First-principles data

compound; functional; remark; binding energy of the free neutral atom to the sheet (positive if bound) [eV]
intralayer interstitial Ru in free-standing monolayer WS2 (2H phase); DFT-HSE06; "the same atoms are lower as another defect; not checked against measurements"; -0.34
Ni adatom on freestanding 1L-MoS2 (2H, biaxial strain ε = +4%); DFT-HSE06; not checked against measurements; 2.04